Calculated properties

1. clean Y₂O₃(111) (bixbyite, space group Ia-3), surface Y atom (bonded to 5 O, and to 2 O of the adsorbate; 1.1 Å below the adsorbate-free surface's top heavy atom) beside reacted hexafluoroacetylacetone (enol) (split into C5HF6O2 (on Y) and H (on O)), coverage 0.52 per nm²: r2SCAN ΔSCF on r2SCAN+rVV10 geometries (remark: its lab check passed, but had no case like this; its calibration, in a metal, may not carry over; other products may be lower; less sure for a transition metal in a compound) core-level Y 3d5/2 binding energy (from the vacuum level of the adsorbate-free surface, calibrated to one measured line) 161.07 eV